Computed values

We ran HSE06-D3(BJ) on r²SCAN+rVV10 geometries on an anti-aligned PtS2 bilayer with a lateral offset midway between those of AbC AcB and AbC BaC stacking (biaxial strain of +2%, stacking sequence read from the bottom up, capital letters denote anions) (remark: not checked against measurements; sensitive to the layer spacing, which this method didn't relax) and found that its energy relative to AbC AcB stacking is 38.64 meV per unit cell.
When an anti-aligned HfSe2 bilayer with a lateral offset midway between those of AbC AcB and AbC BaC stacking (biaxial strain of +2%, stacking sequence read from the bottom up, capital letters denote anions) is calculated with HSE06-D3(BJ) on r²SCAN+rVV10 geometries (remark: not checked against measurements; sensitive to the layer spacing, which this method didn't relax), the energy relative to AbC AcB stacking is 23.29 meV per unit cell.